Calculated properties

According to LDA on r2SCAN+rVV10 geometries, a free-standing ZrO2 slab (parent phase: polar orthorhombic Pca21, orientation: (100), cation layers: 6) (polar axis c, 1×2 cell, bare, doped with 2 N for O and 1 O vacancy per 51 Å² cell, dopants in the second cation layer) (remark: the same calculation in r2SCAN+rVV10 missed its lab check; the doped film is only metastable; the doped film is only metastable with the dopants in the middle) has a seg. energy w.r.t. film centre (negative = favourable) of -0.246 eV per N.

At the one-shot HSE06 on r2SCAN+rVV10 orbitals and geometries level, a free-standing HfO2 slab (parent phase: polar orthorhombic Pca21, orientation: (001), cation layers: 6) (polar axis c, 1×2 cell, with 2 × (OH⁻ added on the positive face and H⁺ added on the negative face), doped with 1 N for O and 1 F for O per 52 Å² cell, dopants in the outermost cation layer at the polarization's positive face) (remark: the same calculation in r2SCAN+rVV10 missed its lab check; includes a lasting rearrangement of the host) shows a seg. energy w.r.t. film centre (negative = favourable) of -1.059 eV per N.

At the PBEsol on r2SCAN+rVV10 geometries level, a free-standing (101) slab of tetragonal (P42/nmc) Hf0.5Zr0.5O2 with 6 cation layers (indexed on a 3.6 × 3.6 × 5.2 Å cell, Hf and Zr in alternate planes, bare, doped with 2 N for O and 1 O vacancy per 45 Å² cell, dopants in the outermost cation layer) (remark: the same calculation in r2SCAN+rVV10 missed its lab check; the doped film is only metastable; the doped film is only metastable with the dopants in the middle) shows a seg. energy w.r.t. film centre (negative = favourable) of -0.283 eV per N.